First-principles data

1. cubic PbTcO₃ (Fd3̄m): r²SCAN Fermi-level DOS projected onto Pb 6s orbitals (per eV per Pb atom) 0.037, Fermi-level DOS projected onto Pb 6p orbitals (per eV per Pb atom) 0.051, Fermi-level DOS projected onto Tc 4d orbitals (per eV per Tc atom) 0.48, Fermi-level DOS projected onto O 2p orbitals (per eV per O atom) 0.14